Within ωB97M-V/SMD//B3LYP-D4, the intermediate in the aqueous cleavage of the Si-O bond of Si(OSiH3)(CH3)2-OSiH3 (a cluster model of a low-k organosilicate) by F⁻ (3 further explicit waters, etchant at 1 mol/L, associative path; at this point: adduct) is found to have a Si-O Wiberg bond order (bond to the leaving group) of 0.54, an intrinsic atomic orbital charge on the central Si of 1.68 e, an intrinsic atomic orbital charge on the leaving O of -1.05 e and a Si-F Wiberg bond order (new bond) of 0.33.
Within ωB97M-V/SMD//B3LYP-D4, the first intermediate in the aqueous cleavage of the Si-O bond of SiF3-OSn(OH)3 (a cluster model of a silicate of Sn) by water (helped by H3PO4) (3 further explicit waters, etchant at 1 mol/L, associative path; at this point: adduct) is found to have a Si-O Wiberg bond order (bond to the leaving group) of 0.81, an intrinsic atomic orbital charge on the central Si of 2.01 e and an intrinsic atomic orbital charge on the leaving O of -1.04 e.
Within ωB97M-V/SMD//B3LYP-D4, the aqueous species Si(CF3)(OH)2–OSiH3 (pre-attack state, target bond denoted by the dash) is found to have a Si-O Wiberg bond order (bond to the leaving group) of 0.76, an intrinsic atomic orbital charge on the central Si of 1.84 e, an intrinsic atomic orbital charge on the leaving O of -1.01 e, a HOMO energy of -11.307 eV and a LUMO energy (may be a diffuse state) of 0.701 eV.
Within ωB97M-V/SMD//B3LYP-D4, the second intermediate in the aqueous cleavage of the Si-O bond of Si(CH3)F2-OSiH3 (a cluster model of a low-k organosilicate) by water (helped by H3PO4) (3 further explicit waters, etchant at 1 mol/L, associative path; at this point: adduct) is found to have a Si-O Wiberg bond order (bond to the leaving group) of 0.46, an intrinsic atomic orbital charge on the central Si of 1.87 e and an intrinsic atomic orbital charge on the leaving O of -0.97 e.
Within ωB97M-V/SMD//B3LYP-D4, the first transition state in the aqueous cleavage of the Si-O bond of SiH3-OH by acid hydrolysis with H3O⁺ (3 further explicit waters, etchant at 1 mol/L, associative path; at this point: Si-O forms and H transfer) is found to have a Si-O Wiberg bond order (bond to the leaving group) of 0.60, an intrinsic atomic orbital charge on the central Si of 1.01 e, an intrinsic atomic orbital charge on the leaving O of -0.79 e and a Si-O Wiberg bond order (forming bond) of 0.14.
the third transition structure of acid hydrolysis by H3O⁺ of the Si-O bond of Si(OSiH3)F2-OSiH3 (SiO2 cluster model) in water (2 further explicit waters, etchant at 1 mol/L, associative path; at this point: Si-O breaks and H transfer) was studied in ωB97M-V/SMD//B3LYP-D4, where its Si-O Wiberg bond order (bond to the leaving group) equals 0.21, its intrinsic atomic orbital charge on the central Si equals 2.03 e and its intrinsic atomic orbital charge on the leaving O equals -0.84 e.
Within ωB97M-V/SMD//B3LYP-D4, the intermediate in the aqueous cleavage of the Si-O bond of SiF3-OPO(OH)2 (a cluster model of phosphosilicate glass) by H3PO4 (3 further explicit waters, etchant at 1 mol/L, associative path; at this point: adduct) is found to have a Si-O Wiberg bond order (bond to the leaving group) of 0.52, an intrinsic atomic orbital charge on the central Si of 2.04 e and an intrinsic atomic orbital charge on the leaving O of -0.98 e.
the third saddle point on the aqueous path for Si-O bond breaking in Si(OSiH3)(OH)F-OSiH3 (cluster model for SiO2) by H3PO4 and H3O⁺ (3 further explicit waters, etchant at 1 mol/L, its parts already together, associative path; at this point: Si-O breaks) was studied in ωB97M-V/SMD//B3LYP-D4, where its Si-O Wiberg bond order (bond to the leaving group) equals 0.19, its intrinsic atomic orbital charge on the central Si equals 1.97 e and its intrinsic atomic orbital charge on the leaving O equals -0.86 e.
Within ωB97M-V/SMD//B3LYP-D4, transition state 4 for hydrolytic Si-O bond scission in Si(OH)2F-OSiH3, a cluster model of SiO2, in water (4 further explicit waters, in pure water, associative path; at this point: Si-O breaks) is found to have a Si-O Wiberg bond order (bond to the leaving group) of 0.23, an intrinsic atomic orbital charge on the central Si of 1.94 e and an intrinsic atomic orbital charge on the leaving O of -0.86 e.
the intermediate in the aqueous cleavage of the Si-O bond of Si(OH)3-OH by F⁻ (4 further explicit waters, etchant at 1 mol/L, associative path; at this point: adduct) was studied in ωB97M-V/SMD//B3LYP-D4, where its Si-O Wiberg bond order (bond to the leaving group) equals 0.70, its intrinsic atomic orbital charge on the central Si equals 1.90 e, its intrinsic atomic orbital charge on the leaving O equals -0.93 e and its Si-F Wiberg bond order (new bond) equals 0.45.
Within ωB97M-V/SMD//B3LYP-D4, transition state 2 of the aqueous-phase Si(OH)F2-OSiH3 + H3PO4 reaction (Si–O scission, cluster model of SiO2) (2 further explicit waters, etchant at 1 mol/L, associative path; at this point: H transfer) is found to have a Si-O Wiberg bond order (bond to the leaving group) of 0.46, an intrinsic atomic orbital charge on the central Si of 1.98 e and an intrinsic atomic orbital charge on the leaving O of -0.91 e.
Within ωB97M-V/SMD//B3LYP-D4, the first intermediate in the aqueous cleavage of the Si-O bond of Si(OH)3-OH by water (helped by NH3) (3 further explicit waters, etchant at 1 mol/L, associative path; at this point: adduct) is found to have a Si-O Wiberg bond order (bond to the leaving group) of 0.67, an intrinsic atomic orbital charge on the central Si of 1.88 e and an intrinsic atomic orbital charge on the leaving O of -0.89 e.
Within ωB97M-V/SMD//B3LYP-D4, the second transition state in the aqueous cleavage of the Si-O bond of Si(OSiH3)(CH3)2-OSiH3 (a cluster model of a low-k organosilicate) by water (helped by NH3) (3 further explicit waters, etchant at 1 mol/L, associative path; at this point: Si-O breaks) is found to have a Si-O Wiberg bond order (bond to the leaving group) of 0.23, an intrinsic atomic orbital charge on the central Si of 1.65 e and an intrinsic atomic orbital charge on the leaving O of -1.04 e.
the first transition state in the aqueous cleavage of the Si-O bond of Si(OH)3-OB(OH)3⁻ (a cluster model of borosilicate glass) by OH⁻ with N(CH3)4⁺ (3 further explicit waters, etchant at 1 mol/L, its parts already together, associative path; at this point: Si-O forms and H transfer) was studied in ωB97M-V/SMD//B3LYP-D4, where its Si-O Wiberg bond order (bond to the leaving group) equals 0.76, its intrinsic atomic orbital charge on the central Si equals 1.86 e, its intrinsic atomic orbital charge on the leaving O equals -0.91 e and its Si-O Wiberg bond order (forming bond) equals 0.24.
TS3 for Si–O cleavage by H3PO4 in the SiO2 cluster model Si(OH)F2-OSiH3 in aqueous solution (1 further explicit water, etchant at 1 mol/L, associative path; at this point: Si-O breaks) was studied in ωB97M-V/SMD//B3LYP-D4, where its Si-O Wiberg bond order (bond to the leaving group) equals 0.23, its intrinsic atomic orbital charge on the central Si equals 2.03 e and its intrinsic atomic orbital charge on the leaving O equals -0.86 e.
Within ωB97M-V/SMD//B3LYP-D4, the first intermediate for Si-O bond breaking with aqueous H2PO4⁻ as the etching species (SiO2 represented by the Si(OSiH3)2(OH)-OH cluster) (3 further explicit waters, etchant at 1 mol/L, associative path; at this point: adduct) is found to have a Si-O Wiberg bond order (bond to the leaving group) of 0.75, an intrinsic atomic orbital charge on the central Si of 1.86 e and an intrinsic atomic orbital charge on the leaving O of -0.93 e.